Calculated properties

Within DFT (r2SCAN), MnPt6Cu [Fm-3m] is found to have a density of states at the Fermi energy including spin-orbit interaction of 0.85 per eV per atom and a cohesive energy with SOC of 5.04 eV per atom.

NaCeMgCl6 [P-31c] was studied in hybrid DFT (HSE06), where its calculated minimum direct band gap equals 4.86 eV.